DFT results

According to DFT-HSE06, antimony atom replacing gallium in a free-standing GaS monolayer (remark: such sites, shapes and spins missed their lab check) has a total magnetic moment (spin only) in charge state +2 of 0.0 μB, a nearest-neighbor Sb–S distance in charge state +2 of 2.41 Å, a Bader charge of the Sb atom in charge state +2 of 1.11 e, a total magnetic moment (spin only) in charge state +1 of 1 μB, a nearest-neighbor Sb–S distance in charge state +1 of 2.44 Å and a Bader charge of the Sb atom in charge state +1 of 0.87 e.

According to rev-vdW-DF2 on r2SCAN+rVV10 geometries, one H2O molecule on free-standing monolayer 1H-MoS2 with two S vacancies, one in each face and as close as they can be (dissociated and chemisorbed) (remark: one such state, which may not be the lowest) has a total m_spin of 2 μB.

At the DFT-HSE06 level, a Si vacancy near the interface of SiO2 on the polar faces of 4H-SiC (model 4) (3.8 Å into the 4H-SiC from interface 2, the C face, (000-1), of 4H-SiC against SiO2, at a site bonded to 4 C) (remark: one site in one model; the defect moves or rebonds away from this site) shows a spin-only total magnetic moment of the supercell, charge state +1 of 1 μB, a R_min(C-C) across the vacancy (charge +1) of 1.57 Å and a maximum Hirshfeld spin moment on a single atom (C), charge state +1 of 0.53 μB.

According to DFT-HSE06, Rh on Pd's site in free-standing monolayer PdS2 (pentagonal) (remark: such sites, shapes and spins missed their lab check) has a total magnetic moment (spin only) in charge state +1 of 0.0 μB, a nearest-neighbor Rh–S distance in charge state +1 of 2.17 Å, a Bader charge of the Rh atom in charge state +1 of 0.45 e, a total magnetic moment (spin only) in charge state 0 of 1 μB, a nearest-neighbor Rh–S distance in charge state 0 of 2.30 Å and a Bader charge of the Rh atom in charge state 0 of 0.54 e.

According to DFT-HSE06, Sc on Mo's site in free-standing monolayer 2H-MoSe2 (remark: such sites, shapes and spins missed their lab check) has a total magnetic moment (spin only) in charge state -2 of 1 μB, a nearest-neighbor Sc–Se distance in charge state -2 of 2.59 Å and a Bader charge of the Sc atom in charge state -2 of 1.66 e.

At the r2SCAN+rVV10 level, a single N atom on freestanding 1L h-BN with one V_B defect (at the transition state for passing through) (remark: changing places with one of the sheet's atoms may be far easier) shows a total m_spin of 0.00 μB.

According to DFT-HSE06, H interstitial near the amorphous HfO2/amorphous InGaZn4O7 interface (0.5 Å into the amorphous InGaZn4O7 from interface 2, bonded to 1 O at charge +1, bonded to 2 Zn at charge -1) (remark: one site in one model; its depth differs with its charge) has a spin-only total magnetic moment of the supercell, charge state -1 of 0.00 μB, a closest-neighbor bond length of the H atom, to Zn, charge state -1 of 1.655 Å and an atomic charge of H in the intrinsic atomic orbital basis, charge state -1 of -0.52 e.

According to DFT-HSE06, O vacancy with added H near the amorphous Al2O3/amorphous InGaZn4O7 interface (2.2 Å into the amorphous InGaZn4O7 from interface 1) (remark: one site in one model; the passivant doesn't stay bonded at the defect) has a spin-only total magnetic moment of the supercell, charge state +2 of 1 μB, a closest-neighbor bond length of the H atom, to O, charge state +2 of 0.978 Å, an atomic charge of H in the intrinsic atomic orbital basis, charge state +2 of 0.35 e and a maximum Hirshfeld spin moment on a single atom (Zn), charge state +2 of 0.18 μB.

According to DFT-HSE06, O vacancy with added S near the amorphous Al2O3/amorphous InGaZnO4 interface (2.0 Å into the amorphous Al2O3 from interface 1) (remark: one site in one model) has a spin-only total magnetic moment of the supercell, charge state +2 of 0.00 μB, a closest-neighbor bond length of the S atom, to O, charge state +2 of 1.659 Å and an atomic charge of S in the intrinsic atomic orbital basis, charge state +2 of 0.23 e.

According to DFT-HSE06, a Si vacancy near the interface of pseudomorphic Si0.75Ge0.25 on Si(001) (2.1 Å into the Si0.75Ge0.25 from interface 1, at a site bonded to 4 Si) (remark: one site in one model) has a spin-only total magnetic moment of the supercell, charge state 0 of 0.00 μB and a R_min(Si-Si) across the vacancy (charge 0) of 2.88 Å.

According to DFT-HSE06, a Si dangling bond (backed by three N) with Al in place of the Si near the interface of SiO2 on Si3N4 (2.0 Å into the amorphous Si3N4 from interface 1) (remark: one site in one model) has a spin-only total magnetic moment of the supercell, charge state 0 of 0.00 μB, a closest-neighbor bond length of the Al atom, to N, charge state 0 of 1.755 Å and an atomic charge of Al in the intrinsic atomic orbital basis, charge state 0 of 1.26 e.

At the DFT-HSE06 level, defect complex of an oxygen vacancy and an added sulfur atom near the a-SiO2/a-InGaZnO4 heterointerface (model 2) (1.7 Å into the amorphous SiO2 from interface 1) (remark: one site in one model) shows a spin-only total magnetic moment of the supercell, charge state 0 of 0.00 μB, a closest-neighbor bond length of the S atom, to Si, charge state 0 of 2.093 Å and an atomic charge of S in the intrinsic atomic orbital basis, charge state 0 of -0.44 e.

According to DFT-HSE06, substitutional defect Ti_Te in an unsupported 2H-MoTe2 sheet one monolayer thick (remark: may be a broken-symmetry spin state; such sites, shapes and spins missed their lab check) has a total magnetic moment (spin only) in charge state +1 of 1 μB.

According to DFT-HSE06, nitrogen occupying one sulfur site in a single layer of 2H-WS2 in vacuum with both in-plane lattice constants expanded by 4% (remark: such sites, shapes and spins missed their lab check) has a total magnetic moment (spin only) in charge state -1 of 0.0 μB, a nearest-neighbor N–W distance in charge state -1 of 2.03 Å and a Bader charge of the N atom in charge state -1 of -1.32 e.

According to DFT-HSE06, a Si vacancy near the interface of SiO2 on Si(110) (4.7 Å into the Si from interface 1, at a site bonded to 4 Si) (remark: one site in one model) has a spin-only total magnetic moment of the supercell, charge state +1 of 1 μB, a R_min(Si-Si) across the vacancy (charge +1) of 2.95 Å and a maximum Hirshfeld spin moment on a single atom (Si), charge state +1 of 0.44 μB.

According to DFT-HSE06, an O vacancy with added NH near the a-HfO2/a-In2O3 interface (2.0 Å into the amorphous HfO2 from interface 1) (remark: one site in one model; the passivant doesn't stay bonded at the defect) has a spin-only total magnetic moment of the supercell, charge state +1 of 1 μB and a maximum Hirshfeld spin moment on a single atom (N), charge state +1 of 0.72 μB.

At the DFT-HSE06 level, substitutional defect Ni_W in an unsupported 2H-WSe2 sheet one monolayer thick (remark: such sites, shapes and spins missed their lab check) shows a total magnetic moment (spin only) in charge state +1 of 1 μB, a nearest-neighbor Ni–Se distance in charge state +1 of 2.31 Å, a Bader charge of the Ni atom in charge state +1 of 0.34 e, a nearest-neighbor Ni–Se distance in charge state 0 of 2.31 Å, a Bader charge of the Ni atom in charge state 0 of 0.35 e and a total magnetic moment (spin only) in charge state -1 of 5 μB.

At the DFT-r2SCAN level, an extra Cu atom in amorphous SiOₓ with x = 1.75 (charge 0, mean over cells) (remark: the glass is a bond-switching model) shows a total magnetic moment at the transition state of migration of 1 μB, a NN distance of Cu (migration transition state, TS) of 2.25 Å and a glass strain energy at the top of the migration barrier of 0.14 eV.

According to DFT-HSE06, a Si dangling bond (backed by two Si and one O) with added OH near the interface of La-doped HfO2/SiO2 on Si(001) (0.4 Å into the Si from interface 4, the lower (001) face of Si against SiO2) (remark: one site in one model) has a spin-only total magnetic moment of the supercell, charge state 0 of 0.00 μB.

According to DFT-HSE06, oxygen vacancy near the a-HfO2/a-In3GaZn2O8 interface (2.9 Å into the amorphous In3GaZn2O8 from interface 1, at a site bonded to 2 Ga + 2 In) (remark: one site in one model) has a spin-only total magnetic moment of the supercell, charge state +2 of 0.00 μB and a R_min(Ga-Ga) across the vacancy (charge +2) of 2.99 Å.

At the DFT-HSE06 level, F on Te's site in free-standing monolayer 2H-WTe2 (remark: such sites, shapes and spins missed their lab check) shows a total magnetic moment (spin only) in charge state +1 of 0.0 μB, a nearest-neighbor F–W distance in charge state +1 of 2.24 Å, a Bader charge of the F atom in charge state +1 of -0.77 e, a total magnetic moment (spin only) in charge state 0 of 1 μB, a nearest-neighbor F–W distance in charge state 0 of 2.15 Å and a Bader charge of the F atom in charge state 0 of -0.78 e.

At the DFT-HSE06 level, an O vacancy with added 2 H near the interface of amorphous Al2O3 on amorphous In3GaZn2O8 (6.7 Å into the amorphous In3GaZn2O8 from interface 2) (remark: one site in one model; the passivant doesn't stay bonded at the defect) shows a spin-only total magnetic moment of the supercell, charge state +2 of 0.00 μB.

According to rev-vdW-DF2 on r2SCAN+rVV10 geometries, one F atom on free-standing monolayer h-BN with a divacancy (where it lands) (remark: bonds of the sheet break open) has a total m_spin of 1 μB.

At the DFT-HSE06 level, V_N near the interfaces of Si3N4 on polar-terminated GaN (5.5 Å into the amorphous Si3N4 from interface 1, the Ga face, (0001), of GaN against Si3N4, at a site bonded to 3 Si) (remark: one site in one model) shows a spin-only total magnetic moment of the supercell, charge state +1 of 0.00 μB and a R_min(Si-Si) across the vacancy (charge +1) of 2.48 Å.